Simulation summary

transition-state theory on rev-vdW-DF2//r2SCAN+rVV10 predicts that the reaction pyrrole → NC4H4* + H* (by N-H scission) on clean Mo(110) surface (1.12 nm² periodic slab, gas held at 10 Pa) (remark: this method missed its lab check on sticking probabilities; with estimated vibrations) has a log10(r_net / s⁻¹) per site at 150 °C, competing reactions neglected of 4.3, a log10(r_net / s⁻¹) per site at 250 °C, competing reactions neglected of 4.4, a log10(r_net / s⁻¹) per site at 350 °C, competing reactions neglected of 4.4 and a log10(r_net / s⁻¹) per site at 450 °C, competing reactions neglected of 4.4.

r2SCAN meta-GGA predicts that the N–N complex (Nᵢ–Nᵢ) in monoclinic HfO₂ (charge +4, Ci symmetry, local vibrational mode: the 3rd highest of 5, shared by the defect's N and N) has a proportion of the vibrational mode's kinetic energy carried by the other atom of the defect's N pair of 0.38, a fraction of the mode's kinetic energy on one of the two N atoms of the defect of 0.38, a kinetic energy distribution (KED) fraction for the more strongly contributing of 2 O atoms located 1.41 Å from the defect N of 0.07, a fractional contribution to the mode's kinetic energy from the smaller contributor of 2 oxygen atoms 1.41 Å from the defect's nitrogen of 0.07, a kinetic energy distribution (KED) fraction for the more strongly contributing of 2 O atoms located 1.42 Å from the defect N of 0.05 and a fractional contribution to the mode's kinetic energy from the smaller contributor of 2 oxygen atoms 1.42 Å from the defect's nitrogen of 0.05.

r2SCAN meta-GGA predicts that an O atom (bonded to 3 Ga at 1.83 to 2.14 Å) in non-crystalline In-Ga oxide of metal composition In:Ga = 1:5 (no defects, quench #2) (remark: such values missed their lab check; a learned potential made the glass) has a C_Q (e²qQ/h) of ¹⁷O of 4.85 MHz and a η (EFG) of 0.67.

r2SCAN + harmonic transition-state theory predicts that a regular O atom near the interface of amorphous Al2O3 on β-Ga2O3(-201) (5.4 Å into the amorphous Al2O3 from interface 2, total charge +1, reaction: O-H → H on another O, sought towards the channel's middle) (remark: one path at one site in one model; the reactants have a lower arrangement; only H's modes are counted; no tunnelling; not checked against measurements) has a H/D KIE for the forward step at 125 °C of 3.3 and a H/D KIE for the forward step at 400 °C of 2.1.

r2SCAN+rVV10 gives an F atom (in F3S, which has no bond to the surface; bonded to S; one of 3 alike) of reacted SF6 (split into F3S (with no bond to the surface) and 3 × F (on Cu)) on clean Cu(111) surface (adsorbed at a surface density of 1.14 × 10¹⁴ per cm²) (remark: other products may be lower) an interatomic distance between bonded F and S atoms of 1.56 Å and a vertical offset Δz from the highest non-H atom of the pre-adsorption surface of 3.6 Å.

a mean-field microkinetic model on r2SCAN+rVV10//rev-vdW-DF2 (worse than guessing on published processes) predicts that thermal ALD of TiSi on Si-terminated TiSi(210) (axes b < c < a) from TiI4, then SiH4, then H2 (doses: 10 Pa for 2 s then 100 Pa for 10 s then 100 Pa for 10 s, with 5 s purges) (remark: this model missed its lab check; some by-products' volatility is assumed; no growth of TiSi; that may be false, as this functional puts deposition too far uphill) has a net growth per cycle (GPC) of Si at 400 °C of 0.00 atoms/nm² and a net growth per cycle (GPC) of Ti at 400 °C of 0.00 atoms/nm².

HSE06-D3(BJ)//r2SCAN+rVV10 gives an inhibitor layer of (diethylamino)trimethylsilane (bound by SiMe3(NEt2) + H* → SiC3H9* + C4H11N) on methylated amorphous SiO2 (a model of SiOCH), with 2.8 Si-CH3 and 1.4 OH per nm² (1.45 nm² cell) (remark: r2SCAN+rVV10 missed its lab check on layers' densities and losses; another form might fill its gaps; one patch of a glass that a learned potential made; the slab may have a lower form) a differential adsorption reaction energy per molecule, 0 → 0.7 molecules/nm² (negative = exothermic) of -1.13 eV and a differential adsorption reaction energy per molecule, 0.7 → 1.4 molecules/nm² (negative = exothermic) of 0.15 eV.

transition-state theory on r2SCAN+rVV10 gives the reaction Mo(C6H6)2 → C12H11Mo* + H* (by C-H scission) at a full inhibitor layer of acetylacetone (enol) (bound by Hacac → C5H7O2* + ½ H2; 2.7 per nm²) on bare W(110) (1.48 nm² cell, gas at 10 Pa) (remark: not checked against measurements; from a constrained structure, not a true saddle; the top may be a constrained point on the way into the layer; with estimated vibrations) a lg(A/s⁻¹) for the forward reaction of the adsorbed reactant, T = 250 °C of 11.0 and a log10 of the forward rate constant from the adsorbed state (s⁻¹) at 250 °C of -18.3.

ωB97M-V//ωB97X-D3(BJ) gives the gas-phase dissociative ionization e⁻ + Si(SiMe3)F3 → SiF3 + SiMe3⁺ + 2 e⁻ (remark: not checked against measurements) a thermochemical threshold at 0 K of 9.88 eV.

r2SCAN+rVV10//rev-vdW-DF2 gives the elementary step SiCl₂I₂* → SiCl₂I* + I* at the Co/Si-terminated (100) surface of CoSi (remark: not checked against measurements; an adsorbed state has a lower form, perhaps behind a barrier; the slab's lower magnetic state isn't used) a ΔE of reaction with adsorbates at infinite separation of -1.55 eV.

r2SCAN meta-GGA gives H_O in a stack of (001)-oriented m-HfO₂ between (001)-oriented TaN electrodes (N = 7.5×10¹³ cm⁻², 2.3 Å from the electrode's outermost plane at interface 1, site with 2 Hf and 1 Ta bonds) (remark: one site in one model; the defect moves or rebonds away from this site) a number of electrons transferred from the defect to the electrode (Bader) of 0.73, a nearest-neighbour distance of the H atom (H–Ta) of 1.9 Å and a net Bader charge of the H atom of -0.60 e.

HISS + transition-state theory with a kT/h prefactor predicts that DB_Si (Ge2Si back-bond configuration) near the Si₀.₇₅Ge₀.₂₅(001)/SiO₂/HfO₂ interface (Si₀.₇₅Ge₀.₂₅ at the in-plane lattice constant of Si) (0.6 Å into the Si0.75Ge0.25 from interface 4, the lower (001) face of Si0.75Ge0.25 against SiO2, total charge 0, reaction: Si-H + HF → Si-F + H2) (remark: one path at one site in one model; not checked against measurements) has a common logarithm of the forward rate coefficient in s⁻¹, with zero-point correction, at 125 °C of -9.2 and a common logarithm of the forward rate coefficient in s⁻¹, with zero-point correction, at 400 °C of 0.1.

RPBE at r2SCAN's lattice gives N on Si's site next to interstitial O in diamond cubic Si (Fd-3m) (charge 0, C1 symmetry) an average O–Si bond length (2 bonds of the defect O, 64-site supercell, single k-point) of 1.646 Å and an average N–Si bond length (3 bonds of the defect N, 64-site supercell, single k-point) of 1.837 Å.

CCSD(T) with measured sublimation enthalpies predicts that the reaction Ru(cymene)(tmm)(g) + 28 H2O(g) → Ru(s) + 14 CO2(g) + 38 H2(g) (cymene: p-cymene, tmm: trimethylenemethane) has a reaction enthalpy ΔH at T = 298 K of 12.34 eV.

CCSD(T)//ωB97X-D3(BJ) gives gaseous PtS2 (name: platinum disulfide) (remark: not checked against measurements; spin-contaminated) an E(neutral) − E(anion) with both at the neutral equilibrium geometry of 3.10 eV.

PBE0-D4//rev-vdW-DF2 predicts that the sublimation In2(C6H12NO)2(Me)4(s) → In2(C6H12NO)2(Me)4(g) (C6H12NO has SMILES CC([O-])=NC(C)(C)C) (molecular crystal, space group P-1, hypothetical packing copied from the Al analogue) (remark: the same calculation in rev-vdW-DF2 missed its lab check on differences between like compounds) has a sublimation energy at 0 K without ZPE of 109.6 kJ mol⁻¹, a subl. enthalpy (298 K) of 102.6 kJ mol⁻¹ and a D4 dispersion contribution to the static sublimation energy of 127.3 kJ mol⁻¹.